Computed values

According to r2SCAN+rVV10, MoSnS2Te2 (P-6m2) (remark: without LO-TO splitting) has a top zone-centre optical mode of 359 cm-1.
At the PET-MAD-S 1.6 (machine-learned potential) level, RhZrHf2 (P4/mmm) (remark: without LO-TO splitting) shows a top zone-centre optical mode of 155 cm-1.
According to PBEsol, Cd3IrAu2 (P4/mmm) (remark: doubtful: it relaxed to a cell whose proportions differ from the given one's by over 8%; without LO-TO splitting) has a top zone-centre optical mode of 178 cm-1.
According to r2SCAN+D3(BJ), Mg2H2O3 (P-3m1) (-1% uniaxial strain along [11-20]) (remark: without LO-TO splitting) has a top zone-centre optical mode of 3891 cm-1.
According to HSE06, TaC (Cmcm) (remark: without LO-TO splitting) has a top zone-centre optical mode of 629 cm-1.
At the r2SCAN level, tetragonal MoGe2 (-3.6% uniaxial strain along [100]) (remark: without LO-TO splitting) shows a top zone-centre optical mode of 264 cm-1.
According to r2SCAN, B2NP (Pmn21) (-0.75% uniaxial strain along [010]) (remark: without LO-TO splitting) has a top zone-centre optical mode of 1004 cm-1.
At the PBEsol level, ScBi2S4Br (C2/m) (remark: doubtful: it relaxed to a cell whose proportions differ from the given one's by over 8%; without LO-TO splitting) shows a top zone-centre optical mode of 292 cm-1.
According to r2SCAN, Co4LuY3 (Cm) (remark: without LO-TO splitting) has a top zone-centre optical mode of 281 cm-1.
At the EAM (force field) level, AgMo (P21/m) (remark: doubtful; without LO-TO splitting) shows a top zone-centre optical mode of 190 cm-1.
At the PBEsol level, VGaO4 (P2/c) (remark: without LO-TO splitting) shows a top zone-centre optical mode of 816 cm-1.
According to r2SCAN, CdBeSSe (P3m1) (remark: without LO-TO splitting) has a top zone-centre optical mode of 610 cm-1.